{"formula": "perovskite NiKF3", "sg": "Pm-3m", "case": "substitutional Sr on the K site, on 1 of 6 sublattice sites", "xc": "DFT-PBEsol", "remark": "doubtful", "net spin magnetic moment per cell [μ_B]": 0.000, "max. atomic spin moment ms [μ_B]": 1.442}
{"formula": "Ba4KSb3O", "sg": "Fmmm", "case": "substitutional La on the Ba site, on 1 of 16 sublattice sites", "xc": "r2SCAN+D3(BJ)", "net spin magnetic moment per cell [μ_B]": 1, "max. atomic spin moment ms [μ_B]": 0.070}
{"formula": "TaTi2LaO8", "sg": "I-4m2", "case": "substitutional Sb on the Ti site (site 1 of 2), on 1 of 6 sublattice sites", "xc": "DFT-PBE", "remark": "doubtful", "net spin magnetic moment per cell [μ_B]": 0.109, "max. atomic spin moment ms [μ_B]": 0.022}
{"formula": "tetragonal WO3", "sg": "P4/nmm", "case": "neutral H interstitial defect, periodic cell with 32 atoms", "xc": "r2SCAN+rVV10", "net spin magnetic moment per cell [μ_B]": 1, "max. atomic spin moment ms [μ_B]": 0.378}
{"formula": "Ti2ZrPb3O9", "sg": "Cm", "case": "substitutional Cl on the O site (site 3 of 6), on 1 of 18 sublattice sites", "xc": "DFT-r2SCAN", "remark": "doubtful: the moment doesn't fit the electron count, so bands are partly filled on this k-mesh", "net spin magnetic moment per cell [μ_B]": 0.500, "max. atomic spin moment ms [μ_B]": 0.234}
{"formula": "WMoInCsO8", "sg": "P3m1", "case": "neutral interstitial Cs, periodic cell with 36 atoms", "xc": "DFT-PBEsol", "net spin magnetic moment per cell [μ_B]": 0.999, "max. atomic spin moment ms [μ_B]": 0.300}
{"formula": "GaInTe2", "sg": "P-6m2", "case": "substitutional Cl on the Te site (next to 3 Ga), on 1 of 16 sublattice sites", "xc": "r2SCAN+D4", "remark": "doubtful", "net spin magnetic moment per cell [μ_B]": 0.206, "max. atomic spin moment ms [μ_B]": 0.017}
{"formula": "AlAs", "case": "substitutional Si on the Al site, on 1 of 16 sublattice sites", "xc": "DFT-r2SCAN", "remark": "doubtful: the moment doesn't fit the electron count, so bands are partly filled on this k-mesh", "net spin magnetic moment per cell [μ_B]": 0.638, "max. atomic spin moment ms [μ_B]": 0.054}
{"formula": "AlGa2In2P5", "sg": "Cm", "case": "neutral P vacancy (next to 1 Al, 2 Ga and 1 In), periodic cell with 30 atoms", "xc": "DFT-PBE", "remark": "doubtful", "net spin magnetic moment per cell [μ_B]": 0.332, "max. atomic spin moment ms [μ_B]": 0.030}
{"formula": "AlCo", "sg": "P2_13", "case": "neutral Al on the Co site, periodic cell with 32 atoms", "xc": "DFT-PBE", "remark": "doubtful", "net spin magnetic moment per cell [μ_B]": 2.561}
{"formula": "CaMgRb2F6", "sg": "Fm-3m", "case": "neutral F vacancy, 30-atom cell", "xc": "DFT-PBE", "net spin magnetic moment per cell [μ_B]": 1.001, "max. atomic spin moment ms [μ_B]": 0.056}
{"formula": "ferroelectric LiNbO3", "sg": "R3c", "case": "neutral F interstitial, 40-atom cell", "xc": "DFT (LDA)", "net spin magnetic moment per cell [μ_B]": 1, "max. atomic spin moment ms [μ_B]": 0.347}
{"formula": "AlGa2InO6", "sg": "R3", "case": "substitutional Pb on the Al site, on 1 of 4 sublattice sites", "xc": "DFT (LDA)", "net spin magnetic moment per cell [μ_B]": 0.926, "max. atomic spin moment ms [μ_B]": 0.432}
{"formula": "cristobalite-type BPO4", "sg": "I-4", "case": "neutral B vacancy, periodic cell with 30 atoms", "xc": "PW91", "net spin magnetic moment per cell [μ_B]": 3, "max. atomic spin moment ms [μ_B]": 0.586}
{"formula": "AlIn2Sb3", "sg": "Cm", "case": "substitutional Ti on the In site (site 4 of 4), dopant: Ti, 25%", "xc": "DFT-PBEsol", "net spin magnetic moment per cell [μ_B]": 1, "max. atomic spin moment ms [μ_B]": 0.806}
{"formula": "KSnP", "sg": "P63mc", "case": "neutral Sn vacancy, 24-atom cell", "xc": "rSCAN", "remark": "doubtful: the moment doesn't fit the electron count, so bands are partly filled on this k-mesh", "net spin magnetic moment per cell [μ_B]": 1.051, "max. atomic spin moment ms [μ_B]": 0.126}
{"formula": "phenacite-type Ge3N4", "case": "neutral F interstitial defect, periodic cell with 28 atoms", "xc": "DFT-PBE", "remark": "doubtful", "net spin magnetic moment per cell [μ_B]": 0.183, "max. atomic spin moment ms [μ_B]": 0.191}
{"formula": "VTiHf2O8", "sg": "Pm", "case": "neutral O vacancy (site 6 of 8), periodic cell with 24 atoms", "xc": "DFT-PBE", "net spin magnetic moment per cell [μ_B]": 1.999, "max. atomic spin moment ms [μ_B]": 1.169}
{"formula": "SrMg2FeH8", "sg": "P-3m1", "case": "Bi substituting for Mg, 1 in 6", "xc": "PW91", "remark": "doubtful", "net spin magnetic moment per cell [μ_B]": 0.326, "max. atomic spin moment ms [μ_B]": 0.062}
{"formula": "ZrHfGe2O8", "sg": "I-4", "case": "substitutional Ga on the Ge site (site 2 of 2), dopant: Ga, 25%", "xc": "TPSS", "net spin magnetic moment per cell [μ_B]": 1, "max. atomic spin moment ms [μ_B]": 0.105}
{"formula": "MgNiO2", "sg": "R-3m", "case": "neutral Mg vacancy, 28-atom cell", "xc": "DFT-PBE", "net spin magnetic moment per cell [μ_B]": 12, "max. atomic spin moment ms [μ_B]": 1.527}
{"formula": "MoSTe", "case": "substitutional Sb on the Te site in a sheet, dopant: Sb, 14.3%", "xc": "DFT-PBE", "remark": "doubtful: the moment doesn't fit the electron count, so bands are partly filled on this k-mesh", "net spin magnetic moment per cell [μ_B]": 0.555, "max. atomic spin moment ms [μ_B]": 0.052}
{"formula": "Al5InN6", "sg": "P3m1", "case": "substitutional Si on the N site (site 6 of 6), on 1 of 24 sublattice sites", "xc": "DFT-PBEsol", "remark": "doubtful", "net spin magnetic moment per cell [μ_B]": 0.125, "max. atomic spin moment ms [μ_B]": 0.020}
{"formula": "MgAgAs-type PtTiGe", "case": "substitutional Co on the Pt site, on 1 of 8 sublattice sites", "xc": "DFT-PBE", "remark": "doubtful", "net spin magnetic moment per cell [μ_B]": 0.379, "max. atomic spin moment ms [μ_B]": 0.039}